Computed values

| Formula | Symmetry | System | Functional | Result |
|---|---|---|---|---|
| CrRh (1 0 0) surface | Cmmm, No. 65 | slab thickness = 11.4 Å | LDA | average DOS within approximately ±0.2 eV of the Fermi level 1.419 states/eV per atom |
| Co3Ge2 (10-11) surface | R-3m, No. 166 | slab thickness = 8.3 Å | PBEsol | net magnetic moment μ 0.34 Bohr magnetons per atom |
| Ta5CdS12 | P31m, No. 157 | pair arrangement: intermediate | r2SCAN+D3(BJ) | minimum distance between the two cadmium atoms 7.359 Å |
| HfTi2C2N (11-20) surface | P3m1, No. 156 | slab thickness = 6.2 Å | r2SCAN | WF 3.30 eV |